{"compound": "hexagonal Hf₃Ti₇Ga₃Sb₃", "space_group": "P6̄2m", "system": "In_Sb, 1 in every 6 substituted", "method": "HSE06", "N(E) within ~0.4 eV of EF [states/eV per atom]": 0.446}
{"compound": "monoclinic Sc₂C₃N₆", "space_group": "C2/m", "method": "PBEsol", "relative permittivity εr (electronic contribution, averaged over directions)": 5.902, "n_avg (long-wavelength limit, mean over directions)": 2.429}
{"compound": "LaGaAl3", "space_group": "I4mm", "system": "(100) surface, 6.4 Å film", "method": "LDA", "WF [eV]": 4.13}
{"compound": "hexagonal Zr₆FeSn₂", "space_group": "P6̄2m", "system": "Zrᵢ⁰, 27-atom supercell, referenced to the pure elements", "method": "PBEsol", "energy of formation [eV]": 3.40}
{"compound": "Mg4Ag2Au4InHg", "space_group": "P2/m", "method": "r2SCAN", "heat of formation [eV/atom]": -0.38}
{"compound": "cubic Ti₃Ge", "space_group": "Pm3̄n", "system": "Zn_Ge, 1 in every 8 substituted", "method": "HSEsol", "N(E) within ~0.4 eV of EF [states/eV per atom]": 0.965}
{"compound": "hexagonal CrIr₅", "space_group": "P6̄2m", "system": "(101̄0) face, 12.2 Å thick", "method": "HSE06", "remark": "doubtful: the cells may be in different spin or electronic states, so their differences needn't come from the stated change", "WF [eV]": 4.90}
{"compound": "rhombohedral SrPuO₄", "space_group": "R3̄m", "system": "(112̄0) face, 7.8 Å thick", "method": "r2SCAN", "E_vac − E_VBM [eV]": 4.39}
{"compound": "InSnBr3", "space_group": "R3c", "system": "(11-20) surface, 11.9 Å film", "method": "HSE06", "remark": "doubtful: the cells may differ in a second way, such as a distortion that only some of them made, so their differences needn't come from the stated change", "E_vac − E_VBM [eV]": 6.24}
{"compound": "Ta8Al", "space_group": "I4/mmm", "system": "neutral Ta vacancy (next to 2 Al and 12 Ta), 27-atom cell", "method": "PBEsol", "N(E) within ~0.4 eV of EF [states/eV per atom]": 1.018}
{"compound": "Cu2GeS3", "space_group": "Cm", "method": "r2SCAN", "N(E) within ~0.4 eV of EF [states/eV per atom]": 0.108}
{"compound": "tetragonal lithium orthoniobate (Li₃NbO₄)", "space_group": "I4/mmm", "system": "(1 0 0) face, 6.1 Å thick", "method": "r²SCAN+D3(BJ)", "specific surface energy [J m⁻²]": 1.09}
{"compound": "tetragonal manganese selenide (MnSe)", "space_group": "I4̄m2", "system": "Al_Mn, 1 in every 16 substituted", "method": "HSE06", "remark": "doubtful: it includes the strain energy of another functional's geometry", "ΔE_sub [eV]": 1.75}
{"compound": "MgCd4O5", "space_group": "I4/m", "system": "(001) surface, 9.2 Å film", "method": "HSE12", "calculated smallest direct gap [eV]": 2.335}
{"compound": "tetragonal La₂Pd₃AuGa₄", "space_group": "P4̄m2", "method": "PBEsol", "N(E) within ~0.4 eV of EF [states/eV per atom]": 0.656}
{"compound": "orthorhombic Ga₃NPAs", "space_group": "Imm2", "system": "(0 1 0) face, 5.5 Å thick", "method": "HSEsol", "conduction band minimum below the vacuum level [eV]": 4.52}